Computed values

## Pt2Ga3 (P-3m1), (0001) surface, 15.7 Å film
GGA-PBEsol results
specific surface energy: 1.3 J m⁻²

## BiSbSeTe2 (C2/m, no. 12)
PET-OMat-S+D3(BJ) (machine-learned potential) results
softest optical mode frequency at q = 0 (negative if unstable): 41.93 1/cm

## Cd2PCl (R3m), (11-20) surface, 8.6 Å film
SevenNet-l3i5 (machine-learned potential) results
specific surface energy: 0.2 J m⁻²

## Al2Ru4TaTi (R-3m, no. 166), (11-20) facet, 10.7 Å film
GGA-PBEsol results
near-Fermi-level density of states (DOS, window half-width ≈ 0.2 eV): 0.419 states/eV per atom

## Ti4TaHf3Si8 (Pm, no. 6), Al atom occupying a Si lattice site (site 8 of 8), 6.25% Al
r²SCAN results
near-Fermi-level density of states (DOS, window half-width ≈ 0.4 eV): 0.372 states/eV per atom

## TaW2 (P-3m1, no. 164), (10-10) facet, 11.8 Å film
r²SCAN results
remark: doubtful: it includes the strain energy of another functional's geometry
specific surface energy: 3.6 J m⁻²

## Sc2Ni2In (P4/mbm), (100) surface, 7.1 Å film
GGA-PBEsol results
remark: doubtful
near-Fermi-level density of states (DOS, window half-width ≈ 0.2 eV): 0.689 states/eV per atom

## Cu2BiSbS4 (Pmn21)
LDA results
electron effective mass: 0.58 m_e

## rhombohedral Sb (R-3m, no. 166), neutral vacancy, 32-atom cell
GGA-PBE results
mean outward displacement of first-shell atoms from the defect site: -0.117 Å
largest atomic shift in the host crystal: 0.151 Å

## ZrBe5 (P6/mmm, no. 191)
GGA-PBE results
near-Fermi-level density of states (DOS, window half-width ≈ 0.4 eV): 0.252 states/eV per atom
Voigt–Reuss–Hill shear modulus: 114.2 GPa
isotropic Young's modulus in the Voigt–Reuss–Hill (VRH) scheme: 263.6 GPa
elastic constant C11: 248.1 GPa
elastic constant C12: 81.91 GPa
elastic constant C13: 53.20 GPa

## orthorhombic PdGe
rev-vdW-DF2 results
near-Fermi-level density of states (DOS, window half-width ≈ 0.2 eV): 0.256 states/eV per atom

## ZnCuO2 (P3m1, no. 156), Ga atom occupying a Zn lattice site, 11.1% Ga
r²SCAN results
near-Fermi-level density of states (DOS, window half-width ≈ 0.4 eV): 0.658 states/eV per atom

## Cr2ThB6 (Immm, no. 71), F atom occupying a B lattice site (site 2 of 2), 8.33% F
r²SCAN results
near-Fermi-level density of states (DOS, window half-width ≈ 0.4 eV): 0.425 states/eV per atom

## Fe2PBr (P4mm, no. 99), ultrathin sheet, 1 layer
rev-vdW-DF2 results
near-Fermi-level density of states (DOS, window half-width ≈ 0.2 eV): 0.689 states/eV per atom
DOS spin polarization near E_F: -3.59 %
largest atomic spin magnetic moment: 2.314 Bohr magnetons

## ZnHgBeTe3 (Cm, no. 8), (010) facet, 4.3 Å film
PW91 results
conduction band minimum below the vacuum level: 3.4 eV

## In4PAs3 (Amm2)
PW91 results
ΔE_f: -0.3 eV per atom